Calculated properties

LAK on r2SCAN geometries run on 4H-SiC (space group P6₃mc) in which Ga replaces 2.08% of the C atoms (1.0×10²¹ cm⁻³), periodic array of neutral dopants, site beside 4 Si (hexagonal), at the undoped r2SCAN lattice, site symmetry 3m, no spin-orbit coupling (remark: not checked against measurements; another form is close in energy, and other methods may prefer it; the valence band edge is ill-defined) finished: theoretical mean energy of the second-lowest minority-spin impurity band in the gap (above the valence band edge) = 1.18 eV, theoretical bottom of the second-lowest minority-spin impurity band in the gap (above the valence band edge) = 1.10 eV, theoretical top of the second-lowest minority-spin impurity band in the gap (above the valence band edge) = 1.26 eV, filling of the second-lowest minority-spin impurity band in the gap = 50 %, share on Ga of the second-lowest minority-spin impurity band in the gap = 31 %, projection of the second-lowest minority-spin in-gap impurity band onto the atoms adjacent to Ga = 27 %
r2SCAN with half a core hole run on a-In-Zn-O (cation ratio In:Zn = 1:1), O atom (neighbours Zn at 1.89 Å (which has 4 O), Zn at 1.98 Å (4 O), In at 2.04 Å (6 O), In at 2.15 Å (6 O)), defect-free, quenched sample 4, 1 eV broadening, energy scale calibrated to ZnO's measured peak (remark: not checked against measurements; a learned potential made the glass) finished: X-ray absorption cross-section σ at O K-edge peak 1 of 2 = 0.92 Mb, oxygen K-edge photoabsorption cross section at peak 2 of 2 = 1.14 Mb
RPBE ΔSCF on r2SCAN+rVV10 geometries run on clean Rh(111) surface, Ru atom (in O3Ru; bonded to 3 O, and to Rh of the surface) of reacted RuO4 (split into O3Ru (on Rh) and O (on Rh)), coverage 1.01 per nm² (remark: its lab check passed, but had no case like this; its calibration, in a metal, may not carry over; other products may be lower; less sure for a transition metal in a compound) finished: BE(Ru 3d5/2) relative to the Fermi edge with single-line experimental calibration = 281.77 eV
rev-vdW-DF2 run on reaction AlH(Me-amd)* → Al(Me-amd)* + H* on Al/Ni-terminated NiAl(110), Me-amd: N,N'-dimethylacetamidinate (remark: this method missed its lab check) finished: ETS − EIS, with the adsorbed reactant as initial state = 0.13 eV
LAK + Landauer transport run on Σ9 (110) twist grain boundary in bcc Mo (remark: the same calculation in r2SCAN missed its lab check) finished: AR = 1.14 fΩ m², mean electron reflectivity = 55.9 %, Landauer conductance per unit cross-sectional area = 0.4914 ×10¹⁵ S/m²
rev-vdW-DF2//r2SCAN+rVV10 run on clean W(110) surface, reaction Ru(tmm)(CO)3 → Ru(tmm)(CO)2* + CO* (Ru(tmm)(CO)3 = tricarbonyl(trimethylenemethane)ruthenium) at a full inhibitor layer of butylphosphonic acid (bound by BuPO3H2 → PC4H10O3* + ½ H2; 5.4 per nm²), 1.48 nm² cell (remark: not checked against measurements; from a constrained structure, not a true saddle; the inhibitors move aside, over an unknown barrier) finished: transition-state energy referenced to the reactants at infinite separation = 8.34 eV, barrier height measured from the adsorbed state = 8.70 eV, ETS(inhibited) − ETS(uninhibited), each at its best site = 13.26 eV
HSE06 on r2SCAN geometries run on P-doped 3C-SiC (F-43m) with 3.7% of the Si sites substituted (1.8×10²¹ cm⁻³), periodic array of neutral dopants, at the undoped r2SCAN lattice, no spin-orbit coupling (remark: not checked against measurements) finished: doped-to-undoped band velocity ratio at the Fermi surface, corrected for supercell band folding = 1.01, spectral weight retained by the unfolded band at EF = 99 %, relative P weight in the band's Fermi-surface states = 5.6 %, projection of the pristine host band onto the atom the dopant replaces, at the Fermi surface = 2.5 %
RPBE//rev-vdW-DF2 run on the reaction CHOH* → COH* + H* on Si-terminated MnP-type RhSi(011) (axes b < a < c) (remark: not checked against measurements) finished: ΔE of reaction with adsorbates at infinite separation = 0.74 eV
transition-state theory on r2SCAN on r2SCAN+rVV10 geometries run on amorphous SiBCN with 8% H (modelled as Si28B24N54C8H10), one He atom (remark: not checked against measurements; the glass is a bond-switching model; uncertain by an order of magnitude or more; a real film may be far more permeable) finished: log10 P (P in mol m⁻¹ s⁻¹ Pa⁻¹, dilute gas, 25 °C, median of 5 cells) = -18.8, log10 P (P in mol m⁻¹ s⁻¹ Pa⁻¹, dilute gas, 200 °C, median of 5 cells) = -16.7, log10 P (P in mol m⁻¹ s⁻¹ Pa⁻¹, dilute gas, 400 °C, median of 5 cells) = -15.6
r2SCAN on HSE06 geometries run on 4H-SiC, As–O complex (As_Si–O_C), 4H polytype, charge +2, spin 1/2, on the hexagonal site of C and the quasi-cubic site of Si, about Cs symmetry finished: net spin magnetization summed over all As sites = 0.45 electrons, net spin magnetization summed over all C sites = 0.31 electrons, net spin magnetization summed over all O sites = 0.11 electrons, net spin magnetization summed over all Si sites = 0.13 electrons
dielectric-dependent range-separated hybrid r2SCAN run on Se-substitutional Pd in freestanding ML 2H-MoSe2 (remark: such values missed their lab check) finished: (−1/0) thermodynamic transition level above the valence band edge = 2.06 eV, (−1/0) thermodynamic transition level below the conduction band edge = 0.38 eV, (0/-1) transition level referenced to vacuum = -3.92 eV
one-shot HSE06 on r2SCAN+rVV10 orbitals and geometries run on a free-standing (111) film of 8 cation layers cut from polar orthorhombic (Pca21) ZrO2, polar axis c, with 4 H2O taken up on each face per 46 Å² cell (remark: not checked against measurements; some molecules are loosely bound and turn easily; sensitive to the arrangement of H; the k-mesh can miss a band edge) finished: electron affinity from the bulk CBM at the positive polar surface = -0.24 eV, electron affinity from the bulk CBM at the negative polar surface = 3.98 eV
rev-vdW-DF2//r2SCAN+rVV10 run on clean p(2×2) Si(100) with tilted (buckled) surface dimers and adsorbed SiF2, coverage 0.85 per nm², intact (remark: the same calculation in r2SCAN+rVV10 missed its lab check) finished: Ead (negative values indicate attraction to the surface) = -2.02 eV
PBEsol + defect scattering theory run on intermetallic CuAl [No. 12], Cu on the Al site (Cu_Al), the 4i Al site whose nearest neighbor is Cu at 2.43 Å, cell with β = 125° (remark: not checked against measurements) finished: direction-averaged residual resistivity per atomic percent in the dilute limit = 2.88 μΩ cm per at.%
DFT-r2SCAN run on amorphous form of InGaZnO4, Zn atom (with a share of the trapped electrons; neighbours O at 2.10, 2.12, 2.15 and 2.20 Å; nearest metal In at 2.86 Å; 2.15 Å from the defect) at an O vacancy holding one H (charge -1; as H on metal; the missing O was bonded to 1 In, 1 Ga and 1 Zn; nearest metals In at 1.9 Å, Ga at 2.1 Å, Zn at 2.1 Å, Ga at 2.8 Å and Ga at 3.2 Å) (remark: a learned potential made the glass; it may ionize in a larger cell; metals trap two of the electrons, and in HSE06 such forms are almost never as stable as charge +1) finished: increase in s-electron count within the atomic sphere relative to the same atom without the defect = 0.06
DFT-PBEsol run on SrHfO3 perovskite, (001) film at +2% biaxial strain, space group Pnma, pseudocubic axes a ≤ b (remark: the same calculation in r2SCAN+rVV10 missed its lab check; r2SCAN+rVV10 missed a lab check of how strain shifts anatase's soft mode) finished: soft-mode frequency along the a axis = 109 cm⁻¹, soft-mode frequency along the b axis = 109 cm⁻¹, soft phonon frequency for polarization along c = 114 cm⁻¹, fraction of the a-axis ionic permittivity due to the soft mode = 0.28, relative contribution of the soft mode to the lattice dielectric constant along b = 0.28, soft-mode share of the c-axis lattice permittivity = 0.34